Simulation summary

CuLiNaPS4 in I-4, tetragonal / DFT-HSE06 / density 2.643 g/cm³ / mean distance to the nearest neighbour 2.234 Å / lattice constant a 5.999 Å / lattice constant c 8.825 Å / mean distance from Na to its 4 nearest neighbours 2.818 Å / mean distance from Li to its 4 nearest neighbours 2.461 Å
Ga3InFe2Mn2 in Fmmm, orthorhombic / DFT-PBEsol (remark: not the ground state) / density 8.462 g/cm³ / mean distance to the nearest neighbour 2.649 Å / lattice constant a 7.447 Å / lattice constant b 7.537 Å / lattice constant c 7.629 Å / mean distance from Ga to its 12 nearest neighbours 2.665 Å